With PBEsol on HSE06 geometries, we obtain for Cd on Si's site in diamond cubic Si in Fd-3m (charge -1, spin 1/2, about Cs symmetry, nucleus: Si with 3 Si at 2.32 to 2.33 Å and 1 Cd at 2.61 Å, with the most spin) (remark: sensitive to the k-mesh; the isotropic part lacks core polarization) an isotropic ²⁹Si hyperfine coupling a of -83.0 MHz and an axial ²⁹Si hyperfine coupling b (A∥ = a + 2b) of -31.0 MHz.
Calculations on In substituting for Si in 4H-silicon carbide (4H polytype, charge 0, spin 1/2, on the hexagonal site of Si, about C1 symmetry, nucleus: Si with 4 C at 1.86 to 1.90 Å, 1.86 Å from the atom with the most spin) with r2SCAN on HSE06 geometries (remark: the isotropic part lacks core polarization) yield an isotropic ²⁹Si hyperfine coupling a of 20.9 MHz and an axial ²⁹Si hyperfine coupling b (A∥ = a + 2b) of -2.14 MHz.
Calculations on the N vacancy paired with Al substituting for Si in β-silicon nitride (charge -1, spin 1/2, on the N site with 3 Si at a mean 1.73 Å, about Cs symmetry, nucleus: Si with 3 N at 1.75 to 1.76 Å, 3.02 Å from the atom with the most spin) with DD-PBE0 on HSE06 geometries (remark: the isotropic part lacks core polarization) yield an isotropic ²⁹Si hyperfine coupling a of -572 MHz and an axial ²⁹Si hyperfine coupling b (A∥ = a + 2b) of -31.2 MHz.
Calculations on the Ge vacancy in zincblende Si₀.₅Ge₀.₅ (an ordered alloy, charge -1, spin 1/2, about Cs symmetry, nucleus: Si with 4 Ge at 2.40 to 2.43 Å, 7.52 Å from the atom with the most spin) with hybrid DFT (HSE06) (remark: a lower, rearranged state exists; the state is in doubt; the ground state is unsure; the isotropic part lacks core polarization) yield an isotropic ²⁹Si hyperfine coupling a of -23.3 MHz and an axial ²⁹Si hyperfine coupling b (A∥ = a + 2b) of -4.37 MHz.
Calculations on Ga substituting for Si in α-quartz silica in #154 (charge +1, spin 1, about C1 symmetry, nucleus: Si with 4 O at 1.58 to 1.69 Å, 1.69 Å from the atom with the most spin, the lower in isotropic coupling's size of 2 such) with PBEsol on HSE06 geometries (remark: HSE06, which gave the structure, may spread the hole too far; the isotropic part lacks core polarization) yield an isotropic ²⁹Si hyperfine coupling a of 11.3 MHz and an axial ²⁹Si hyperfine coupling b (A∥ = a + 2b) of 0.13 MHz.
Calculations on H at an interstitial site paired with an O-on-N antisite in sinoite (disilicon dinitride oxide) (charge -1, spin 1/2, about C1 symmetry, nucleus: Si with 1 O at 1.63 Å and 3 N at 1.73 Å, 4.99 Å from the atom with the most spin) with hybrid DFT (HSE06) (remark: this charge is never the stable one; the isotropic part lacks core polarization) yield an isotropic ²⁹Si hyperfine coupling a of -24.7 MHz and an axial ²⁹Si hyperfine coupling b (A∥ = a + 2b) of -1.33 MHz.
With PBEsol on HSE06 geometries, we obtain for the O vacancy in hafnon (hafnium silicate) (charge +1, spin 1/2, about Cs symmetry, nucleus: Si with 3 O at 1.61 Å, with the most spin) (remark: this charge is never the stable one; the isotropic part lacks core polarization) an isotropic ²⁹Si hyperfine coupling a of -486 MHz and an axial ²⁹Si hyperfine coupling b (A∥ = a + 2b) of -37.7 MHz.